DFT results

Sr2MgTeO6 in C2/m, Cl substituting for O (5-fold site), 1 in 24 by MS1 (remark: doubtful: it includes the strain energy of another functional's geometry) => substitution energy E_sub 4.0 eV
Ca₂PtAu in P4/mmm, In(Au) defect, 1/8 substitution by DFT-PBEsol => substitution energy E_sub 0.8 eV
Ba₂Sn₃S₈ in C2/m, Br(S) defect (site 2 of 3), 1/16 substitution by GAM (remark: doubtful: it includes the strain energy of another functional's geometry) => substitution energy E_sub -0.5 eV
Ga2AlAs3 in I-4m2, Si substituting for Ga, under -1.2% of biaxial strain in the (001) plane, 1 in 10 by SCAN (remark: doubtful: it includes the strain energy of another functional's geometry) => substitution energy E_sub 1.7 eV